Calculated properties

[r2SCAN+rVV10 shifted to the HSE06 gap] triclinic C14H12Cl2N2O (space group P-1): static refractive index n(0) = 1.88, high-frequency relative permittivity = 3.53, refractive index at 589 nm = 1.98, long-wavelength refractive-index anisotropy = 0.417, refractive-index anisotropy at 589 nm = 0.528, Abbe's number = 10
[r2SCAN+rVV10 shifted to the HSE06 gap] triclinic C10H5ClO3 (space group P-1): static refractive index n(0) = 1.88, high-frequency relative permittivity = 3.52, refractive index at 589 nm = 1.95, long-wavelength refractive-index anisotropy = 0.545, refractive-index anisotropy at 589 nm = 0.636, Abbe's number = 15
[r2SCAN shifted to the HSE06 gap] tetragonal Li2 Na1 O4 Ta1 (space group I-42m): static refractive index n(0) = 1.76, high-frequency relative permittivity = 3.09, refractive index at 589 nm = 1.78, long-wavelength refractive-index anisotropy = 0.000, refractive-index anisotropy at 589 nm = 0.001, Abbe's number = 47
[r2SCAN shifted to the HSE06 gap] hexagonal Ba4 O12 Ru3 Sr1 (space group P6_3mc): static refractive index n(0) = 2.45, high-frequency relative permittivity = 5.99, refractive index at 589 nm = 3.07, long-wavelength refractive-index anisotropy = 0.177, refractive-index anisotropy at 589 nm = 0.437, photon energy at which the direct absorption coefficient reaches 1 μm⁻¹ = 1.89 eV
[r2SCAN+rVV10 shifted to the HSE06 gap] rhombohedral Br1 Li1 Se1 Sr1 (space group R-3m): static refractive index n(0) = 1.95, high-frequency relative permittivity = 3.80, refractive index at 589 nm = 2.01, long-wavelength refractive-index anisotropy = 0.016, refractive-index anisotropy at 589 nm = 0.020, Abbe's number = 21
[r2SCAN+U+rVV10 shifted to the HSE06 gap] monoclinic Cl2 Mn4 O7 Si1 Te1 (space group P2_1/m): static refractive index n(0) = 1.91, high-frequency relative permittivity = 3.64, refractive index at 589 nm = 1.95, long-wavelength refractive-index anisotropy = 0.075, refractive-index anisotropy at 589 nm = 0.086, Abbe's number = 28
[r2SCAN shifted to the HSE06 gap] monoclinic H8 La1 N4 Na1 (space group Cc): static refractive index n(0) = 1.70, high-frequency relative permittivity = 2.88, refractive index at 589 nm = 1.73, long-wavelength refractive-index anisotropy = 0.022, refractive-index anisotropy at 589 nm = 0.028, Abbe's number = 32
[r2SCAN shifted to the HSE06 gap] monoclinic Bi2 Mg1 S4 (space group C2/m): static refractive index n(0) = 2.93, high-frequency relative permittivity = 8.56, refractive index at 589 nm = 3.27, long-wavelength refractive-index anisotropy = 0.169, refractive-index anisotropy at 589 nm = 0.219, photon energy at which the direct absorption coefficient reaches 1 μm⁻¹ = 2.51 eV
[r2SCAN+rVV10 shifted to the HSE06 gap] TlBaUSe4 (space group I4mm): static refractive index n(0) = 2.70, high-frequency relative permittivity = 7.27, refractive index at 589 nm = 3.75, long-wavelength refractive-index anisotropy = 0.117, refractive-index anisotropy at 589 nm = 0.612, photon energy at which the direct absorption coefficient reaches 1 μm⁻¹ = 1.71 eV
[r2SCAN+rVV10 shifted to the HSE06 gap] rhombohedral Ba2 Cl1 P1 (space group R-3m): static refractive index n(0) = 2.31, high-frequency relative permittivity = 5.35, refractive index at 589 nm = 2.67, long-wavelength refractive-index anisotropy = 0.017, refractive-index anisotropy at 589 nm = 0.023, photon energy at which the direct absorption coefficient reaches 1 μm⁻¹ = 1.85 eV
[r2SCAN+rVV10 shifted to the HSE06 gap] tetragonal Cd2 Cl7 K3 (space group I4/mmm): static refractive index n(0) = 1.69, high-frequency relative permittivity = 2.85, refractive index at 589 nm = 1.71, long-wavelength refractive-index anisotropy = 0.003, refractive-index anisotropy at 589 nm = 0.003, Abbe's number = 36
[r2SCAN+rVV10 shifted to the HSE06 gap] monoclinic As1 Br3 Ca6 P2 (space group C2/m): static refractive index n(0) = 2.32, high-frequency relative permittivity = 5.37, refractive index at 589 nm = 2.55, long-wavelength refractive-index anisotropy = 0.042, refractive-index anisotropy at 589 nm = 0.118, photon energy at which the direct absorption coefficient reaches 1 μm⁻¹ = 2.53 eV
[r2SCAN+rVV10 shifted to the HSE06 gap] triclinic C17H17BrN2 (space group P-1): static refractive index n(0) = 1.80, high-frequency relative permittivity = 3.22, refractive index at 589 nm = 1.84, long-wavelength refractive-index anisotropy = 0.096, refractive-index anisotropy at 589 nm = 0.105, Abbe's number = 25
[r2SCAN shifted to the HSE06 gap] monoclinic Ir1 Li4 O6 Pd1 (space group C2): static refractive index n(0) = 2.60, high-frequency relative permittivity = 6.78, refractive index at 589 nm = 2.40, long-wavelength refractive-index anisotropy = 0.505, refractive-index anisotropy at 589 nm = 0.786, photon energy at which the direct absorption coefficient reaches 1 μm⁻¹ = 1.52 eV
[r2SCAN+rVV10 shifted to the HSE06 gap] monoclinic Sn1 Te4 Th1 Tl2 (space group P2/m): static refractive index n(0) = 3.51, high-frequency relative permittivity = 12.3, refractive index at 589 nm = 5.06, long-wavelength refractive-index anisotropy = 0.134, refractive-index anisotropy at 589 nm = 0.843, photon energy at which the direct absorption coefficient reaches 1 μm⁻¹ = 1.70 eV
[r2SCAN+U shifted to the HSE06 gap] layered lithium iron dioxide: static refractive index n(0) = 2.07, high-frequency relative permittivity = 4.30, refractive index at 589 nm = 2.15, long-wavelength refractive-index anisotropy = 0.168, refractive-index anisotropy at 589 nm = 0.204, Abbe's number = 17; vs experiment: LiFeO2 (phase not stated): refractive index = 2.4 (at 589 nm)
[r2SCAN shifted to the HSE06 gap] BaSc2S4 (space group Pnma): static refractive index n(0) = 2.49, high-frequency relative permittivity = 6.22, refractive index at 589 nm = 2.68, long-wavelength refractive-index anisotropy = 0.073, refractive-index anisotropy at 589 nm = 0.104, photon energy at which the direct absorption coefficient reaches 1 μm⁻¹ = 2.88 eV
[r2SCAN+U shifted to the HSE06 gap] TlFePaO5 (space group P-1): static refractive index n(0) = 2.55, high-frequency relative permittivity = 6.52, refractive index at 589 nm = 2.54, long-wavelength refractive-index anisotropy = 0.650, refractive-index anisotropy at 589 nm = 0.870, photon energy at which the direct absorption coefficient reaches 1 μm⁻¹ = 1.28 eV
[r2SCAN+rVV10 shifted to the HSE06 gap] tetragonal Pb3 Se4 Sr1 (space group I4/mmm): static refractive index n(0) = 3.53, high-frequency relative permittivity = 12.4, refractive index at 589 nm = 4.67, long-wavelength refractive-index anisotropy = 0.209, refractive-index anisotropy at 589 nm = 0.673, photon energy at which the direct absorption coefficient reaches 1 μm⁻¹ = 1.29 eV
[r2SCAN+rVV10 shifted to the HSE06 gap] monoclinic C14H12CdN4O5S2 (space group C2/c): static refractive index n(0) = 1.80, high-frequency relative permittivity = 3.22, refractive index at 589 nm = 1.85, long-wavelength refractive-index anisotropy = 0.373, refractive-index anisotropy at 589 nm = 0.409, Abbe's number = 21
[r2SCAN shifted to the HSE06 gap] tetragonal Ga1 O6 Ru1 Sb1 (space group P4_2nm): static refractive index n(0) = 2.26, high-frequency relative permittivity = 5.10, refractive index at 589 nm = 2.37, long-wavelength refractive-index anisotropy = 0.192, refractive-index anisotropy at 589 nm = 0.224, photon energy at which the direct absorption coefficient reaches 1 μm⁻¹ = 2.69 eV
[r2SCAN shifted to the HSE06 gap] trigonal F9 Pd1 Rb3 Zn2 (space group P-3m1): static refractive index n(0) = 1.58, high-frequency relative permittivity = 2.49, refractive index at 589 nm = 1.60, long-wavelength refractive-index anisotropy = 0.012, refractive-index anisotropy at 589 nm = 0.018, Abbe's number = 36
[r2SCAN+rVV10 shifted to the HSE06 gap] cubic Cd3 Cl12 Mg1 Rb4 (space group Im-3m): static refractive index n(0) = 1.74, high-frequency relative permittivity = 3.02, refractive index at 589 nm = 1.77, Abbe's number = 36, photon energy at which the direct absorption coefficient reaches 1 μm⁻¹ = 4.34 eV, theoretical E_onset − Eg = 0.68 eV
[r2SCAN+rVV10 shifted to the HSE06 gap] triclinic (NH4)2Cu2P6O18·8H2O (space group P-1): static refractive index n(0) = 1.51, high-frequency relative permittivity = 2.29, refractive index at 589 nm = 1.52, long-wavelength refractive-index anisotropy = 0.029, refractive-index anisotropy at 589 nm = 0.030, Abbe's number = 93